Computed values

a shorted capacitor of monoclinic (P21/c) ZrO2 (001) between RuAl(110) electrodes (8 cation planes thick, clamped to the polar phase's lattice, twofold axis a along the polar phase's long axis, CsCl-type RuAl strained to fit the film, abrupt single-domain model, planes counted from an interface, mean of both sides) was studied in r²SCAN+rVV10 (remark: not checked against measurements), where its mean QTAIM charge of the cations in cation plane 1 equals 2.45 e, its mean QTAIM charge of the cations in cation plane 2 equals 2.67 e, its mean QTAIM charge of the cations in cation plane 3 equals 2.67 e and its mean QTAIM charge of the cations in cation plane 4 equals 2.67 e.
the aqueous cleavage of the Ge-O bond of GeF3-OSi(OH)3 (a cluster model of a silicate of Ge) by F⁻ (3 further explicit waters, etchant at 1 mol/L, an alternative to the lowest path found, associative path) was studied in LC-ωPBE-D3(BJ)/SMD//B3LYP-D4 (remark: this method missed its lab check; rough, as a constrained structure stands in for a saddle), where its maximum Gibbs energy rise from the reactants or any minimum to a later transition state at 25 °C equals 38.3 kJ mol⁻¹.
An O atom (bonded to 4 In; 2.95 Å from the defect) at an O vacancy (charge 0; the missing O was bonded to 3 In; nearest metals In at 1.7 Å, In at 2.1 Å, In at 2.5 Å, In at 3.1 Å and In at 3.1 Å) in amorphous In-Ga-Zn oxide (In:Ga:Zn = 4:1:1) was studied in r²SCAN (remark: not checked against measurements; a learned potential made the glass; it may ionize in a larger cell; with the core hole its sign may differ), where its O 1s BE shift (initial state only) vs. mean O BE of the defect-free film equals 0.29 eV and its O 1s binding energy shift in the initial-state approximation, relative to the same atom without the defect equals 0.15 eV.
a tetragonal PbZr0.5Ti0.5O3(001) thin film (space group P4mm) with gold (001) top and bottom electrodes shorted together (16 cation planes thick, ending in (Zr,Ti)O2 below and PbO above, ordered alloy, fcc Au strained to fit the film, abrupt single-domain model, at the bottom electrode) was studied in RPBE on r²SCAN+rVV10 geometries (remark: the same calculation in r2SCAN+rVV10 missed its lab check; sensitive to the k-mesh; includes any change in the interface's bonding), where its ΔφBn on switching P from pointing toward the electrode to pointing away from it equals 1.21 eV.
Zr diffusion by exchange with a vacancy in niobium nitride (NbN) (space group P-6m2, no. 187) (on Nb's site, paired with a vacancy of Nb) was studied in optB86b-vdW on r²SCAN geometries (remark: not checked against measurements; activation energies built on it missed their lab check), where its migration barrier within the (001) plane equals 3.09 eV, its Em (3D), upper bound equals 3.24 eV and its E_saddle,max (solute hops) − E_min (solute–vacancy pair) equals 2.44 eV.
Within LC-ωPBE + transition-state theory with a kT/h prefactor, a C dangling bond (backed by three Si) near the interface of SiO2 on the polar faces of 4H-SiC (model 3) (0.8 Å into the 4H-SiC from interface 2, the C face, (000-1), of 4H-SiC against SiO2, total charge 0, reaction: C• + H2 → C-H + H) (remark: one path at one site in one model; the same calculation in HSE06 missed its lab check) is found to have a log10 of the forward rate constant (s⁻¹) from the ZPE-corrected barrier at 125 °C of 10.9, a log10 of the forward rate constant (s⁻¹) from the ZPE-corrected barrier at 400 °C of 12.0, a log10 of the reverse-reaction rate per second with zero-point vibrational energy correction, 125 °C of 8.3 and a log10 of the reverse-reaction rate per second with zero-point vibrational energy correction, 400 °C of 10.4.
The band of the bend of SiH bonded to three Si (6 modes per cell) at the reacting site after the step Si-H* + SiCl4 → Si-SiCl3* + HCl on Si(100)-(2×1), with one H on each dimer atom (1.2 nm² cell) was studied in rev-vdW-DF2 (remark: not checked against measurements; the product may have lower forms), where its IR intensity per cell with the field normal to the surface equals 0.8 km/mol.
One impact of a neutral 35 eV Ar atom on SiO2 (amorphous, 1.4 free OH/nm²) (incident along the normal, on a line that passes 0.34 Å from O 0.6 Å below the top and 1.46 Å from Si 1.2 Å below the top, slab at 0 K, at the moment of the greatest force on the projectile) was studied in r²SCAN (remark: not checked against measurements; one trajectory, not a mean; a learned potential made the glass), where its P.E. w.r.t. the resting slab and a non-interacting projectile equals 11.61 eV.
The (S_N + Ti_Al) complex in aluminum nitride (AlN) (charge 0, spin 1, about C3v symmetry, nucleus: Al with 4 N at 1.89 to 1.93 Å, 4.35 Å from the atom with the most spin) was studied in r²SCAN on HSE06 geometries (remark: the isotropic part lacks core polarization), where its isotropic ²⁷Al HFCC equals -1.65 MHz and its axial part b of the aluminum-27 hyperfine interaction (A∥ = A_iso + 2b) equals -0.01 MHz.
Sr5Ti4O13 in the Ruddlesden-Popper structure with 1 substitutional Ca on the Sr sublattice per 2-formula-unit cell (stress-free, space group P1, the ideal Ruddlesden-Popper cell's axes a ≤ b) was studied in DFT-LDA (remark: not checked against measurements; includes local shifts around the defects), where its site-averaged Ti polar displacement δa equals 0.002 Å, its mean Ti polar displacement along the b axis equals 0.013 Å and its mean Ti polar displacement ⟨uc⟩ equals 0.001 Å.
Within r²SCAN+rVV10, NH2 adsorption complex on hydroxylated m-ZrO2(-111) (2.3 terminal OH/nm², 2.3 bridging OH/nm², 2.3 H2O/nm²) (coverage 0.75 per nm², intact) (remark: not checked against measurements) is found to have a ΔE_ads (negative means binding) of -1.08 eV.
Mn_Zn in Zn4SeS3 (space group P-43m, no. 215) (an ordered alloy) was studied in HSE (remark: this method missed its lab check), where its only stable charge state equals 0.00 e.
The reaction LaCl3* + PMe3(g) → LaCl3(PMe3)* at a top La atom (originally bonded to 6 O) on unfunctionalized hexagonal La2O3(0001) (1.20 nm² cell) was studied in HSE06-D3(BJ)//r²SCAN+rVV10 (remark: not checked against measurements; a state may be metastable), where its reaction energy for uptake of the ligand equals -0.55 eV.
Within ωB97M-V//r²SCAN+rVV10, the ligand transfer F* + AlCl(CH3)2 → Cl* + AlF(CH3)2, which hands Cl to a top In atom (originally bonded to 3 O and 3 F) on fluorinated bixbyite In2O3(111), with 3.4 F per nm² (1.78 nm² cell) (remark: r2SCAN+rVV10 missed its lab check on barriers; a higher saddle may lie on the way; a lower path may exist; the saddle may be that of another motion) is found to have a transition state energy with respect to the separated reactants of -1.08 eV and a reverse reaction barrier with the products still adsorbed of 1.79 eV.
the transition state of the gas-phase oxidative addition Rh(CH2CHCH2)(CO)2 + SiH4 → RhH(CH2CHCH2)(SiH3)(CO)2 (singlet path) was studied in ωB97X-D3(BJ), where its bond-breaking Si···H distance equals 1.64 Å, its MBO of the breaking Si–H bond equals 0.59, its Rh-Si distance (forming bond) equals 2.52 Å, its Mayer bond index for the forming Rh-Si bond equals 0.49, its Rh-H distance (forming bond) equals 1.73 Å and its Mayer bond index for the forming Rh-H bond equals 0.38.
the reaction H2* → 2 H* on Si-terminated tetragonal WSi2(112) precovered with 8.0 Cl per nm² (1.24 nm² cell) was studied in optB88-vdW//rev-vdW-DF2 (remark: the same calculation in rev-vdW-DF2 missed its lab check on clean surfaces' barriers; the surface itself rearranges; the layer has a lower arrangement that the search missed; may include a further rebuilding of the surface; the saddle is mainly another motion than the bond's breaking), where its reaction barrier measured from the adsorbed reactant equals 0.71 eV.